DFT results

Task: estimate the harmonic transition-state theory on r2SCAN+rVV10//rev-vdW-DF2 result for Zn–Cl bond cleavage in adsorbed ZnCl on Ru(0001), leaving Zn* and Cl* (remark: the same calculation in rev-vdW-DF2 missed its lab check on barriers).
Answer: log10 kf(200 °C) in s⁻¹ 11.7, log10 kf(300 °C) in s⁻¹ 11.7, log10 kf(400 °C) in s⁻¹ 11.7 and log10 of the reverse rate coefficient in s⁻¹ per surface site at 300 °C, for unit coverages of the reacting species 7.4

Q: What does harmonic transition-state theory on optB88-vdW//rev-vdW-DF2 give for the surface reaction H₂O(ads) + I(ads) → HI(ads) + OH(ads) on Si-terminated hexagonal MoSi₂(101̄1) (remark: the same calculation in rev-vdW-DF2 missed its lab check on barriers; the surface itself rearranges)?
A: The log10 of the forward rate constant in s⁻¹ at 200 °C, per site at unit coverages is 6.7, the log10 of the forward rate constant in s⁻¹ at 300 °C, per site at unit coverages is 7.7 and the log10 of the forward rate constant in s⁻¹ at 400 °C, per site at unit coverages is 8.4.